DFT results

| Compound | Space group | System | Method | Remark | Result |
|---|---|---|---|---|---|
| gas-phase reaction ZrEt(NMe2)3 → ZrH(NMe2)3 + C2H4 | - | - | transition-state theory on CCSD(T)//PBE0-D3(BJ) | not checked against measurements | log10 of the high-pressure-limit unimolecular rate constant k∞ in s⁻¹ at 200 °C -2.8; log10 of the high-pressure-limit unimolecular rate constant k∞ in s⁻¹ at 300 °C -0.1; log10 of the high-pressure-limit unimolecular rate constant k∞ in s⁻¹ at 400 °C 1.9 |
| CH2NH(a) → CH2N(a) + H(a) on the Mo(110) facet | - | - | harmonic transition-state theory on RPBE//rev-vdW-DF2 | - | log10 of the forward rate coefficient in s⁻¹ at 200 °C 4.3; log10 of the forward rate coefficient in s⁻¹ at 300 °C 5.9; log10 of the forward rate coefficient in s⁻¹ at 400 °C 7.1; log10 of the site-normalized backward rate constant in s⁻¹ at unit coverages, 300 °C -0.6; log10 of the reactive sticking coefficient at 300 °C 0.0 |
| Ge at the Σ5 (210)[001] symmetric tilt grain boundary in fcc Cu | - | one solute atom per 0.86 nm² | r²SCAN | not checked against measurements | E(solute at its as-cleaved free-surface site) − E(solute on a substitutional site in bulk Cu) -0.93 eV |
| dissociation of adsorbed CH3Cl to adsorbed CH3 and Cl on Sc/Si-terminated ScSi(010) (unit cell with c < a < b) | - | - | harmonic transition-state theory on optB88-vdW//rev-vdW-DF2 | the same calculation in rev-vdW-DF2 missed its lab check on barriers | log10 of the reactive sticking coefficient at 300 °C 0.0 |
| cubic yttrium oxide | - | indium-for-yttrium substitution, at the 8a Wyckoff position with 6 O nearest neighbours, average distance 2.28 Å | DD-RSH-CAM | this charge state isn't settled | nearest-neighbour distance d_NN of In (neighbour: O), charge +2 2.08 Å; off-centre displacement of the In atom at charge +2 0.35 Å; nearest-neighbour distance d_NN of In (neighbour: O), charge +1 2.14 Å; off-centre displacement of the In atom at charge +1 0.15 Å; nearest-neighbour distance d_NN of In (neighbour: O), charge 0 2.22 Å; off-centre displacement of the In atom at charge 0 0.00 Å |
| the reaction iPr-dad* → CH3CH(CH3)NCHCNCH(CH3)CH3* + H* on Co/Si-terminated CoSi(100) | - | iPr-dad: 1,4-diisopropyl-1,4-diazabutadiene | r2SCAN+rVV10//rev-vdW-DF2 | the same calculation in rev-vdW-DF2 missed its lab check; the slab's lower magnetic state isn't used | transition-state level on the energy profile, with the gas-phase reactant as zero -2.64 eV |
| Cu2O(100) at a bridging OH coverage of 5.6 nm⁻² (a proxy for the native oxide on Cu) versus amorphous SiO2 at a surface OH coverage of 4.1 nm⁻² | - | initial uptake of dicarbonyl(cyclopentadienyl)cobalt with no inhibitor, precursor pressure of 10 Pa | transition-state theory on rev-vdW-DF2//r2SCAN+rVV10 (no better than guessing on published processes) | this method missed its lab check on sticking probabilities; first steps on ideal surfaces, not a film's selectivity; one patch of a glass that a learned potential made; the slab has a lower form; this approach missed its lab check on selectivity; uptake on SiO2 may be too low; uptake on oxidised Cu may be too low | decimal log of the ratio of uptake rates on oxidized Cu and on SiO2 at 150 °C 5.8; decimal log of the ratio of uptake rates on oxidized Cu and on SiO2 at 250 °C 4.4; decimal log of the ratio of uptake rates on oxidized Cu and on SiO2 at 350 °C 2.8 |
| wurtzite GaN with Zr on 6.25% of the cation sites and compensating vacancies on 2.08% of the cation sites | - | stress-free, one quasi-random Ga44Zr3N48 cell | r²SCAN | not checked against measurements | k_t^2 2.1 % |
| ordered Hf0.5Zr0.5O2 | Pc, no. 7 | manganese-for-hafnium substitution, total spin moment of 4 μB in the -1 charge state and 5 μB in the -2 charge state | DD-r2SCAN | the host also self-traps holes; from an extrapolated curve; such barriers missed their lab check, and real ones can be far lower | hole capture barrier E_b (classical, CCD, initial charge state q = -2) 0.63 eV |
| 4H-silicon carbide | - | fluorine-for-carbon substitution next to a phosphorus-for-silicon substitution, 4H polytype, charge +1, spin 1/2, on the hexagonal site of Si and the quasi-cubic site of C, about C1 symmetry, nucleus: C with 4 Si at 1.88 to 1.89 Å, 1.88 Å from the atom with the most spin | PBEsol on HSE06 geometries | - | isotropic ¹³C hyperfine coupling constant 4.05 MHz; anisotropic ¹³C HFC A_aniso (A∥ = A_iso + 2A_aniso) 3.10 MHz; net spin within the atom's Voronoi cell 0.036 electrons |
| gas-phase ion-pair formation e⁻ + AlMe2(NCO) → AlMe2⁺ + NCO⁻ + e⁻ | - | - | B2GP-PLYP-D3(BJ)//ωB97X-D3(BJ) | not checked against measurements | thermochemical threshold E_th(0 K) 8.07 eV |
| Si2N2O on Si(001) | - | Si dangling bond (backed by three Si, a centre of the Pb family) near the interface, 0.8 Å into the Si from interface 1, total charge -1, reaction: Si-H + H in a bond of the channel → bare Si + H2 | HISS + transition-state theory with a kT/h prefactor | one path at one site in one model; the bonds that change differ from those named; the same calculation in HSE06 missed its lab check | log10(k_forward [s⁻¹]), ZPE included, at 125 °C -1.6; log10(k_forward [s⁻¹]), ZPE included, at 400 °C 4.5; log10(k_reverse [s⁻¹]) at 125 °C, incl. ZPE 8.8; log10(k_reverse [s⁻¹]) at 400 °C, incl. ZPE 10.7 |
| gaseous AlH2(NEtMe) | - | name: (ethylmethylamido)dihydridoaluminium | r2SCAN-D4//ωB97X-D3(BJ) | this method's mean absolute error is over its lab check's limit | vertical ionization energy 8.25 eV |
| InGaZnO4 in a low-density amorphous state at 4.75 g/cm³ | - | O atom (bonded to 1 In, 1 Ga and 1 Zn; 2.90 Å from the defect) at an O vacancy holding two H (charge +2; as one H on metal and a hydroxyl; the missing O was bonded to 2 In and 1 Ga; nearest metals Ga at 1.7 Å, In at 2.0 Å, In at 2.3 Å, In at 3.6 Å and Zn at 4.6 Å) | HSE06 on r2SCAN geometries | such values missed their lab check; a learned potential made the glass; the sign means little, as η is near 1 | nuclear quadrupole coupling constant C_Q of ¹⁷O -5.27 MHz |
| the gas-phase ion-pair formation e⁻ + GeMe3(OH) → GeMe3⁺ + OH⁻ + e⁻ | - | - | CCSD(T)//ωB97X-D3(BJ) | not checked against measurements | thermochemical threshold E_th(0 K) 9.19 eV |
| single MoS2 sheet | - | one impact of a neutral 5 eV H atom, incident along the normal, aimed at a point 0.1 Å from the highest Mo atom, on a line that passes 1.77 Å from S at the top and 1.80 Å from S at the top, slab at 0 K, depths below the host's highest atom, negative above it | r2SCAN molecular dynamics | one trajectory, not a mean | distance between the projectile and the closest atom at time 0.3 fs 2.99 Å; distance between the projectile and the closest atom at time 2.3 fs 2.51 Å; distance between the projectile and the closest atom at time 4.4 fs 2.11 Å; distance between the projectile and the closest atom at time 6.4 fs 1.84 Å; distance between the projectile and the closest atom at time 8.6 fs 1.46 Å; distance between the projectile and the closest atom at time 10.4 fs 1.12 Å |
| (110) boundary between ferroelectric domains with polarizations 180° apart in tetragonal PbTiO3 | - | equibiaxial strain of +1% transverse to the polar axis | LDA on r2SCAN+rVV10 geometries | not checked against measurements; may not be converged with the cell's length | energy barrier for domain-wall motion by one step, per unit area 55.9 mJ/m² |
| amorphous indium gallium zinc oxide with an atomic ratio of In:Ga:Zn = 2:2:1 | - | O atom (bonded to 3 In and 1 Zn; 3.22 Å from the defect) at interstitial H (charge -1; as a hydroxyl; nearest metals Ga at 2.7 Å, In at 2.7 Å, In at 2.8 Å, In at 2.9 Å and In at 3.1 Å) | r²SCAN | such values missed their lab check; a learned potential made the glass; metals trap two of the electrons, and in HSE06 such forms are almost never as stable as charge +1 | nuclear quadrupole coupling constant C_Q of ¹⁷O -1.56 MHz; asymmetry η_Q of the quadrupole coupling tensor 0.50 |
| SiMe3(NMe2) adsorbed on fluorinated monoclinic HfO2(001), with 7.6 bridging F per nm² | - | coverage 0.95 per nm², intact | HSE06-D3//r2SCAN+rVV10 | not checked against measurements; one of several forms of this termination; the surface is metastable, as it has a lower form | adsorption energy, negative when adsorption is favourable -1.34 eV |
| monoclinic P21/c phase of HfO2 with 75% of its cations replaced by Zr plane by plane in adjacent cation planes normal to a of the polar phase | - | Zr24Hf8O64 cell at its equilibrium lattice parameters | GGA-PBEsol | - | minimum pseudocubic lattice parameter 5.119 Å; b_pc (a_pc ≤ b_pc ≤ c_pc) 5.202 Å; longest pseudocubic lattice parameter 5.289 Å |
| Rh2B | Pnma, no. 62 | - | rev-vdW-DF2 | not checked against measurements | Gibbs free energy of formation at 200 °C (harmonic approximation) -0.234 eV per atom; Gibbs free energy of formation at 300 °C (harmonic approximation) -0.240 eV per atom; Gibbs free energy of formation at 400 °C (harmonic approximation) -0.245 eV per atom |
| clean ruthenium (0001) surface | - | reaction Ru(EtCp)2 → C14H17Ru* + H* (by C-H scission; Ru(EtCp)2 = bis(ethylcyclopentadienyl)ruthenium) at a full inhibitor layer of benzaldehyde (bound by benzaldehyde → C7H5O* + ½ H2; 2.5 per nm²), less one molecule per cell,, 1.57 nm² supercell, gas pressure 10 Pa | transition-state theory on optB88-vdW//r2SCAN+rVV10 | not checked against measurements; assumes that the H is carried off; with estimated vibrations | common logarithm of the net per-site reaction rate in s⁻¹ at 150 °C, competition from other reactions ignored 4.2; common logarithm of the net per-site reaction rate in s⁻¹ at 250 °C, competition from other reactions ignored 4.0; common logarithm of the net per-site reaction rate in s⁻¹ at 350 °C, competition from other reactions ignored 3.5 |
| diamond (carbon) | - | substitutional germanium impurity next to a substitutional oxygen impurity, charge -2, atom: C with 3 C at 1.45 to 1.54 Å and 1 Ge at 2.21 Å, 2.0 Å from the defect | PBEsol ΔSCF on r2SCAN geometries | such values missed their lab check | ΔBE(C 1s) vs. defect-free bulk -4.43 eV |
| bare W(110) | - | one impact of a neutral 25 eV Ar atom, incident along the normal, aimed at a point 0.1 Å from the middle of the widest gap between the top atoms, on a line that passes 1.57 Å from W at the top and 1.73 Å from W at the top, slab at 0 K, depths below the host's highest atom, negative above it | r2SCAN molecular dynamics | one trajectory, not a mean | kinetic energy (KE) of the bombarding particle after 1.2 fs 25.02 eV; kinetic energy (KE) of the bombarding particle after 7.1 fs 24.92 eV; kinetic energy (KE) of the bombarding particle after 13 fs 24.48 eV; kinetic energy (KE) of the bombarding particle after 19.1 fs 23.08 eV; kinetic energy (KE) of the bombarding particle after 25.4 fs 19.29 eV; kinetic energy (KE) of the bombarding particle after 33 fs 8.80 eV |
| reaction Zn(C2H5)(acac)* → Zn(acac)* + C2H5* on Rh(111) | - | acac: acetylacetonate | rev-vdW-DF2 | - | Zn–C distance in the transition state, breaking bond 2.63 Å; ν_imag of the transition state (magnitude, slab frozen) 78 cm-1; net atomic Bader charges summed over the adsorbate in the transition state -0.08 e; zero-point energy correction to the forward activation energy -0.02 eV |
| free-standing 1T-ZrS2 monolayer with Cr at the Zr site | - | - | dielectric-dependent range-separated hybrid r2SCAN | - | thermodynamically stable charge state with the Fermi level at mid-gap -1 e; highest stable charge state 1 e; lowest thermodynamically stable charge state -1 e |
| the reaction cyclo[CH(SiCl2)CHCHCHCH]* → (Cp)* + SiCl2* on Ni/Si-terminated NiSi(111) | - | - | r2SCAN+rVV10//rev-vdW-DF2 | the same calculation in rev-vdW-DF2 missed its lab check; the barrier may be too low, as DFT didn't follow the whole path | activation energy from the adsorbed reactant 0.64 eV |
| amorphous Si3N4 film surface with NH2 and NH site densities of 4.3 and 4.3 nm⁻², respectively | - | RuO4 adsorbed on a full inhibitor layer of butanal (bound by butanal → C4H8O*; 0.9 per nm²), supercell area of 1.16 nm² | transition-state theory on rev-vdW-DF2//r2SCAN+rVV10 | not checked against measurements; one patch of a glass that a learned potential made; the slab has a lower form; with estimated vibrations | Arrhenius desorption activation energy of the intact molecule at 250 °C 0.50 eV; log10(k_des/s⁻¹) for molecular desorption at 150 °C 9.4; log10(k_des/s⁻¹) for molecular desorption at 250 °C 10.5; log10(k_des/s⁻¹) for molecular desorption at 350 °C 11.3 |
| vacant O site near the boundary between non-crystalline SiO2 and non-crystalline InGaZnO4 | - | 1.2 Å into the amorphous InGaZnO4 from interface 2, total charge +1, reaction: H in the O vacancy → the vacancy + H on a nearby anion | r²SCAN | one path at one site in one model; the products have a lower arrangement; not checked against measurements | reverse activation energy 0.86 eV; reaction energy ΔE_r (E_FS − E_IS) 0.14 eV |
| bare α-quartz SiO2(0001), closed by siloxane bridges | - | gain peak (mostly the umbrella of CH3 bonded to C) in the infrared difference spectrum (after less before, reacting groups only, field normal to the surface, 20 cm-1 line width) of the step Hf(NEtMe)4 → Hf(NEtMe)3* + NEtMe*, simulation cell of 1.4 nm² | r2SCAN+rVV10 | such values missed their lab check in r2SCAN+rVV10; the product may have lower forms | vibrational frequency in the harmonic approximation 1380 cm-1 |
| Al substituting for Si at the Σ5 (310)[001] symmetric tilt grain boundary in fluorite CoSi2 | - | solute concentration per unit boundary area: 1.12 nm⁻² | r²SCAN | a lower structure may exist | minimum Al-Co distance 2.46 Å; minimum Al-Si distance 2.54 Å; Bader charge of the Al solute 2.09 e; grain boundary expansion relative to the clean boundary, measured along the boundary normal 0.01 Å |
| surface reaction CH3CHC_ads → CH2CHC_ads + H_ads on Al3Sc(111), Al/Sc termination | - | - | r2SCAN+rVV10//rev-vdW-DF2 | the same calculation in rev-vdW-DF2 missed its lab check | activation energy from the adsorbed reactant 0.78 eV |